Simulation summary

## an Al vacancy near the interface of Al2O3 on Al0.25Ga0.75N(0001), 0.8 Å into the Al0.25Ga0.75N from interface 1, the Ga face, (0001), of Al0.25Ga0.75N against Al2O3, at a site bonded to 3 N + 1 O
TASK results
remark: one site in one model; the defect moves or rebonds away from this site; includes a wider rearrangement of the stack; not converged with the cell's size; the same calculation in HSE06 missed its lab check
+3/+2 trap level above the Al₀.₂₅Ga₀.₇₅N valence band edge: 1.10 eV

## Si_Ga substituent at a Ga dangling-bond site with three N back-bonds near the Si₃N₄/polar-Al₀.₂₅Ga₀.₇₅N interfaces, 0.6 Å into the Al0.25Ga0.75N from interface 1, the metal face, (0001), of Al0.25Ga0.75N against Si3N4
hybrid DFT (HSE06) results
remark: one site in one model; this method missed its lab check
+1/0 trap level above the Al₀.₂₅Ga₀.₇₅N valence band edge: 2.55 eV

## Si_Ga substituent at a Ga dangling-bond site with three N back-bonds near the SiO₂/polar-Al₀.₂₅Ga₀.₇₅N interfaces, 0.5 Å into the Al0.25Ga0.75N from interface 1, the metal face, (0001), of Al0.25Ga0.75N against SiO2
TASK results
remark: one site in one model; a nearby site is lower; a lower state of another sort isn't counted; the same calculation in HSE06 missed its lab check
+2/+1 trap level above the Al₀.₂₅Ga₀.₇₅N valence band edge: 1.58 eV